First-principles data

compound	space group	functional	total magnetic moment per atom [Bohr magnetons per atom]
Lu3InC	Pm-3m	r2SCAN	0.00
sodium tetrathiotantalate	Cmc2_1	PBE	0.00